First-principles data

Formula, Space group, System, Method, Remark, Result
NiPt₃Ge₂Si₂, "Pm, monoclinic", -, optB88-vdW, -, cell volume per atom 15.8 Å3/atom
Sc4CN3, Pm-3m, -, DFT (PBEsol), -, bulk modulus B0 199 GPa
GeSSe, "P3m1, trigonal", -, PBE+D3(BJ), -, cell volume per atom 20.7 Å3/atom
RbLaCl₄, "R-3m, rhombohedral", "(11-20) facet, 7.6 Å film", PBE0@PBE, doubtful, computed bandgap 8.37 eV
ZrSSe, "Imma, orthorhombic", "(110) facet, 8.0 Å film", RPBE, -, EA 4.91 eV
TaNb₂WC₂, "P3m1, trigonal", -, DFT (PBE), -, length of lattice vector a 3.118 Å; c-axis lattice parameter 9.767 Å
GaAl3Sb4, Pm, -, DFT-LDA, -, enthalpy of formation -0.17 eV/atom
high-temperature tetragonal NbPO₅, -, "Zr_{Nb} center, 1 in 4", DFT (PBEsol), -, computed largest gap near EF 2.961 eV; computed gap between the highest occupied and lowest unoccupied levels 0.000 eV
Ti2Co3Al3, R3m, "(11-20) surface, 5.5 Å film", r2SCAN meta-GGA, doubtful, work function 3.92 eV
MnP-type WP, "Pnma, orthorhombic", "(100) facet, 5.7 Å film", DFT (PBEsol), -, work function 5.09 eV
ZnSiPAs, -, "(11-20) slab, about 8 Å thick (on the ordered crystal's own axes)", DFT (PBEsol), -, IP 4.95 eV
Ga2PAs, -, "(100) film, about 8 Å thick ({11-20} on the underlying hexagonal axes)", DFT (PBE), -, EA 3.78 eV
zinc-blende AlAs, -, "Alᵢ⁰ center, 32-atom cell", DFT (PBE), -, largest displacement of a host atom 0.152 Å
ScSbSe2Te, R3m, -, PET-OMAD-S+D3(BJ) (machine-learned potential), -, elastic constant C44 34.92 GPa; VRH Poisson's ratio 0.259
LiMgPtSn, "F-43m, cubic", "Zn_{Mg} center, 1 in 8", TPSS, doubtful: it includes the strain energy of another functional's geometry, substitutional energy 0.60 eV
Si₂Ge₂H, -, "two-dimensional (2D) nanosheet, with Cl for the outermost H", HSE06@PBE, -, IP 5.93 eV
rhombohedral CrCl₃, "R-3, rhombohedral", "two-dimensional (2D) nanosheet, 2 layers", DFT-LDA, -, IP 6.61 eV
Zr2SnSiO8, P-1, -, DFT (PBEsol), doubtful, conduction-band effective mass 1.16 m_e
In₃Ga₂As₃Sb₂, "R3m, rhombohedral", "(11-20) facet, 6.6 Å film", DFT (PBE), -, γ_surf 0.42 J/m²
Mn₂IrGe, "F-43m, cubic", -, DFT (PBEsol), -, length of lattice vector a 5.854 Å; mass per unit volume 12.41 g/cc; mean nearest-neighbour (NN) spacing 2.535 Å; shortest interatomic distance 2.535 Å
TiTaAl₆, "Cmmm, orthorhombic", under +1.5% of biaxial strain in the (001) plane ({110} on the underlying tetragonal axes), r2SCAN meta-GGA, -, mean density of states in a window of roughly ±0.4 eV centred on EF 0.289 states/eV per atom
MoSeTe, Pmn21, -, MACE-MPA-0 (machine-learned potential), doubtful: it includes the strain energy of another functional's geometry, enthalpy of formation -0.39 eV/atom
W, -, "(110) slab, about 11 Å thick", optB86b-vdW, -, work function 4.96 eV
Ga₂TeSe, "P6₃mc, hexagonal", "two-dimensional (2D) nanosheet, 1 layer", r2SCAN+D3(BJ), -, orientationally averaged effective hole mass (harmonic average) 0.202 m_e